Calculated properties

r2SCAN gives SrCa2YPd (P4/mmm) an ε2 at 3 eV excluding the intraband (Drude) term of 3.4 and an ε2 at 5 eV excluding the intraband (Drude) term of 2.8. r2SCAN predicts that Mg2Pd5 (C2/c) has an ε2 at 0.5 eV excluding the intraband (Drude) term of 62, an ε2 at 0.75 eV excluding the intraband (Drude) term of 47, an ε2 at 1 eV excluding the intraband (Drude) term of 38, an ε2 at 1.25 eV excluding the intraband (Drude) term of 30, an ε2 at 1.5 eV excluding the intraband (Drude) term of 26 and an ε2 at 2 eV excluding the intraband (Drude) term of 19. r2SCAN+rVV10 predicts that KPd2Bi2 (C2/m) has an ε2 at 0.5 eV excluding the intraband (Drude) term of 16, an ε2 at 0.75 eV excluding the intraband (Drude) term of 16, an ε2 at 1 eV excluding the intraband (Drude) term of 20, an ε2 at 1.25 eV excluding the intraband (Drude) term of 23, an ε2 at 1.5 eV excluding the intraband (Drude) term of 16 and an ε2 at 2 eV excluding the intraband (Drude) term of 14. r2SCAN predicts that Sr2Pt6BAs (I4mm) has an ε2 at 3 eV excluding the intraband (Drude) term of 12 and an ε2 at 5 eV excluding the intraband (Drude) term of 5.1. r2SCAN gives Ni3ZnB (Pmma) an ε2 at 3 eV excluding the intraband (Drude) term of 12 and an ε2 at 5 eV excluding the intraband (Drude) term of 8.5. r2SCAN gives CoPd3Pt4 (I4/mmm) an ε2 at 3 eV excluding the intraband (Drude) term of 13 and an ε2 at 5 eV excluding the intraband (Drude) term of 4.5. r2SCAN gives TiPt7 (I4/mmm) an ε2 at 3 eV excluding the intraband (Drude) term of 19 and an ε2 at 5 eV excluding the intraband (Drude) term of 5.9. r2SCAN predicts that Sc3PdPt2In3 (P-62m) has an ε2 at 0.5 eV excluding the intraband (Drude) term of 21, an ε2 at 0.75 eV excluding the intraband (Drude) term of 22, an ε2 at 1 eV excluding the intraband (Drude) term of 24, an ε2 at 1.25 eV excluding the intraband (Drude) term of 29, an ε2 at 1.5 eV excluding the intraband (Drude) term of 22 and an ε2 at 2 eV excluding the intraband (Drude) term of 27.